First-principles data

| crystal | space group | system | functional | result | observed |
|---|---|---|---|---|---|
| HfSi8Ti2V | Cm | - | r²SCAN | volume 14.4 Å³ per atom | - |
| O2Si | C2 | gallium incorporated on the silicon sublattice (GaSi) (site 2 of 3), substituted fraction x = 1/8 | GGA-PBE | ΔE_sub 5.73 eV | - |
| Pd5Pt3Ge4Si4 | Pm | - | GGA-PBEsol | E_form -0.60 eV/atom | - |
| AlBN2 (010) surface | Pmc21 | film thickness 5.0 Å | HSE | VBM depth below vacuum 6.90 eV | - |
| Al5GaSb6 | Pm | neutral antimony vacancy defect (VSb) (site 3 of 6), 24-site supercell | PBE0 | theoretical highest occupied to lowest unoccupied eigenvalue gap 0.000 eV | - |
| As2Fe2K (101) surface | I4/mmm | film thickness 7.2 Å | CHGNet 0.3.0 (machine-learned potential) | E_surf 0.56 J/m^2 | - |
| ordered Sn0.5Ge0.5O2 | P21/c | - | rigid-ion Morse (force field) | volume 10.6 Å³ per atom | - |
| AlBNP | P3m1 | (11-20) surface, 9.5 Å film | rev-vdW-DF2 | electron affinity χ 3.66 eV | - |
| ReO3-type O3W | - | - | r²SCAN | theoretical electronic band gap 0.92 eV | O3W (P21/c): band gap = 2.7 eV |
| AlAs6Ga5 (010) surface | Cm | film thickness 18.3 Å | DFT-LDA | theoretical min. direct gap 0.668 eV | - |
| AuGaTe2 | P3m1 | zinc incorporated on the gallium sublattice (ZnGa), with 11.1% zinc | GGA-PBE | a-axis length 4.493 Å; c lattice constant 7.262 Å; mean dopant–neighbour distance over the 4 closest atoms 2.759 Å; ΔV_atom/V_atom -0.805 % | - |
| O4SiTi | Cmmm | vanadium incorporated on the titanium sublattice, substituted fraction x = 1/4 | GGA-PBE | theoretical largest energy gap near the Fermi level 0.386 eV; theoretical highest occupied to lowest unoccupied eigenvalue gap 0.386 eV | - |